{"formula": "amorphous InGaZnO4", "case": "O atom (bonded to 1 In, 1 Ga and 1 Zn; 3.90 Å from the defect) at interstitial H (charge +1; as a hydroxyl; nearest metals Zn at 2.5 Å, Ga at 2.5 Å, In at 2.6 Å, Zn at 2.6 Å and In at 2.9 Å)", "xc": "DFT (r2SCAN)", "remark": "not checked against measurements; a learned potential made the glass; includes a lasting rearrangement of the glass; without the cell's charged background, about 0.2 eV higher per unit of positive charge; with the core hole its sign may differ", "O 1s binding energy shift without final-state effects, relative to the O average in the defect-free film [eV]": 0.04, "O 1s binding energy shift in the initial-state approximation, relative to the same atom without the defect [eV]": 0.24}
{"formula": "In2O3 with an amorphous structure", "case": "O atom (bonded to 4 In; 3.53 Å from the defect) at interstitial H (charge +1; as a hydroxyl; nearest metals In at 2.5 Å, In at 2.5 Å, In at 2.7 Å, In at 2.8 Å and In at 2.9 Å)", "xc": "DFT (r2SCAN)", "remark": "not checked against measurements; a learned potential made the glass; without the cell's charged background, about 0.2 eV higher per unit of positive charge; with the core hole its sign may differ", "O 1s binding energy shift without final-state effects, relative to the O average in the defect-free film [eV]": 0.17, "O 1s binding energy shift in the initial-state approximation, relative to the same atom without the defect [eV]": 0.16}